AsB$_{3}$P$_{2}$ [I-4m2, #119], +0.5% uniaxial strain parallel to [100] | GFN1-xTB (tight binding) | volume 12 Å³/atom
VNb2N3 [C2/m] | SevenNet-l3i5 (machine-learned potential) | volume 10 Å³/atom
CsH$_{2}$O$_{4}$Sb [P2$_{1}$, #4], (001) biaxial strain, ε = -2.25% | PBE | volume 18 Å³/atom
CdInLi$_{2}$ [Fm-3m, #225], under 2 GPa | PBEsol | volume 17 Å³/atom